First-principles data

GGA-PBE run on SrSn2Se4 [Cmc21] finished: density = 5.38 g/cm3, cohesive energy = 3.45 eV atom⁻¹, Fermi-level density of states = 0.08 per eV per atom [experiment: SrSn2Se4 (orthorhombic): density = 5.245 g/cm³ (X-ray density)]